compound	symmetry	method	rms displacement along one axis at 298 K (Rb) [Å]	rms displacement along one axis at 298 K (Bi) [Å]	rms displacement along one axis at 298 K (Br) [Å]
RbBi2Br7	P-1, No. 2	r²SCAN+rVV10	0.266	0.165	0.203